Computed values

## alpha-Al2O3 in R-3c, Ga on Al's site next to a vacancy of Al, charge -2, spin 1/2, about C1 symmetry, nucleus: Al with 6 O at 1.86 to 1.94 Å, 1.89 Å from the atom with the most spin
PBEsol on HSE06 geometries results
aluminum-27 nuclear quadrupole coupling eQV_zz/h: -2.74 MHz
∫(ρ↑ − ρ↓) dV over the atom's Voronoi cell: -0.003 electrons

## wurtzite AlN in P63mc, S–B complex (S_N–B_Al), charge 0, spin 1/2, about Cs symmetry, nucleus: Al with 4 N at 1.90 to 1.97 Å, 3.24 Å from the atom with the most spin
r2SCAN on HSE06 geometries results
remark: this charge is never the stable one
aluminum-27 nuclear quadrupole coupling eQV_zz/h: 3.13 MHz
∫(ρ↑ − ρ↓) dV over the atom's Voronoi cell: 0.026 electrons